Calculated properties

## orthorhombic Mg2CdZnO4 (space group Imm2)
PBEsol+U results
remark: doubtful: it includes the strain energy of another functional's geometry
energy difference ΔE with respect to the P4mm arrangement having 29% dissimilar-atom pairs: -6.208 meV atom⁻¹